DFT results

dimerized Si(100)-(2×1), θ(H) = 1 ML, one H on every dimer atom, reaction Si-H* + SiMe3(OEt) → Si-SiMe3* + EtOH (ligand exchange on a hydrogen-ended surface), 1.18 nm² simulation cell by r²SCAN+rVV10 (remark: not checked against measurements) -> adsorption energy before reaction (negative if bound) -0.38 eV, reaction energy (from the separated reactants to the separated products) 0.70 eV, reaction energy (from the separated reactants to the adsorbed products, before desorption) 0.34 eV, desorption energy of the gaseous product 0.36 eV
SiO2(101) surface (α-cristobalite) bearing 4.9 OH/nm² as single silanols, reaction O-H* + SiMe3(NC4H8) → O-SiMe2(NC4H8)* + CH4 (first ligand exchange), 1.63 nm² simulation cell by HSE06-D3(BJ)//r²SCAN+rVV10 (remark: not checked against measurements) -> adsorption energy before reaction (negative if bound) -1.07 eV, reaction energy (from the separated reactants to the separated products) -1.87 eV, reaction energy (from the separated reactants to the separated products, at the best site found) -2.12 eV, reaction energy (from the separated reactants to the adsorbed products, before desorption) -2.06 eV, desorption energy of the gaseous product 0.19 eV